Simulation summary

At the HSE06 level, C on Si's site with added F near the interface of nitrided SiO2 on the polar faces of 4H-SiC (interface 1, nitrided SiO2 against the Si face ((0001)) of 4H-SiC, 0.7 Å into the 4H-SiC) (remark: one site in one model) shows an integrated spin density in charge state 0 of 1 μB and a Hirshfeld spin on the main spin-bearing atom, C, q = 0 of 0.62 μB.
According to HSE06, the oxygen-vacancy–nitrogen complex near the interface of m-HfO2(001) grown on a-SiO2 (5.9 Å from interface 1 in m-HfO2) (remark: one site in one model) has an integrated spin density in charge state -1 of 0.00 μB, a minimum bond length at the N atom (N–Hf bond), charge state -1 of 1.995 Å and an IAO charge on the nitrogen atom (q = -1) of -0.86 e.
At the HSE06 level, a Ga vacancy near the SiO2 interface on both polar faces of GaN (3.3 Å deep in GaN from interface 1, the Ga-polar (0001) face of GaN in contact with SiO2, 4-fold N coordinated) (remark: one site in one model) shows an integrated spin density in charge state -1 of 2 μB, a closest N–N distance across the vacancy at charge -1 of 3.45 Å and a Hirshfeld spin on the main spin-bearing atom, N, q = -1 of 0.76 μB.
According to HSE06, As on Ga's site with added H near the interface of Al2O3 on As-terminated In0.5Ga0.5As(001) (5.5 Å into the In0.5Ga0.5As from interface 1, the upper As-terminated (001) face of In0.5Ga0.5As against Al2O3) (remark: one site in one model) has an integrated spin density in charge state 0 of 1 μB and a Hirshfeld spin on the main spin-bearing atom, As, q = 0 of 0.27 μB.
At the HSE06 level, C on O's site with added H near the interface of amorphous SiO2 on amorphous InGaZnO4 (model 2) (3.4 Å into the amorphous InGaZnO4 from interface 2) (remark: one site in one model; the passivant doesn't stay bonded at the defect) shows an integrated spin density in charge state +7 of 0.00 μB.